{"compound": "Ge6SSe3Te2", "space_group": "Pm", "method": "DFT (PBEsol)", "mean distance d_avg of the 6 nearest atoms from the Ge site [Å]": 2.846}
{"compound": "monoclinic ordered Ge0.25Si0.75O2", "space_group": "C2/m, #12", "method": "DFT (PBE)", "mean distance d_avg of the 6 nearest atoms from the Ge site [Å]": 1.891}
{"compound": "HfGeSi2O8", "space_group": "P2", "method": "r2SCAN meta-GGA", "mean distance d_avg of the 6 nearest atoms from the Ge site [Å]": 1.906}
{"compound": "Na6GeWO8", "space_group": "P2", "method": "DFT (PBEsol)", "mean distance d_avg of the 6 nearest atoms from the Ge site [Å]": 2.043}
{"compound": "monoclinic GeSSe", "space_group": "P2_1/m, #11", "method": "r2SCAN+D3(BJ)", "mean distance d_avg of the 6 nearest atoms from the Ge site [Å]": 2.478}
{"compound": "monoclinic Hf3GeO8", "space_group": "P2/m, #10", "method": "r2SCAN meta-GGA", "mean distance d_avg of the 6 nearest atoms from the Ge site [Å]": 1.947}
{"compound": "Hf2GeSiO8", "space_group": "Pm", "method": "DFT (PBEsol)", "mean distance d_avg of the 6 nearest atoms from the Ge site [Å]": 1.927}
{"compound": "ZrGe3O8", "space_group": "P2/m", "method": "DFT-LDA", "mean distance d_avg of the 6 nearest atoms from the Ge site [Å]": 1.901}
{"compound": "HfGeO4", "space_group": "P2/c", "method": "DFT (PBEsol)", "mean distance d_avg of the 6 nearest atoms from the Ge site [Å]": 1.926}
{"compound": "monoclinic ordered Ge0.5Si0.5O2", "space_group": "P2_1/c, #14", "method": "r2SCAN meta-GGA", "mean distance d_avg of the 6 nearest atoms from the Ge site [Å]": 1.923}
{"compound": "monoclinic GeWS2Se2", "space_group": "Cm, #8", "method": "rVV10", "mean distance d_avg of the 6 nearest atoms from the Ge site [Å]": 2.657}
{"compound": "monoclinic ZrSr2GeO6", "space_group": "C2/m, #12", "method": "DFT (PBE)", "mean distance d_avg of the 6 nearest atoms from the Ge site [Å]": 1.929}
{"compound": "monoclinic MoZrTi2Ge4", "space_group": "C2/m, #12", "method": "r2SCAN meta-GGA", "mean distance d_avg of the 6 nearest atoms from the Ge site [Å]": 2.618}
{"compound": "monoclinic ordered Sn0.25Ge0.75O2", "space_group": "C2/m, #12", "method": "DFT (PBE)", "mean distance d_avg of the 6 nearest atoms from the Ge site [Å]": 1.932}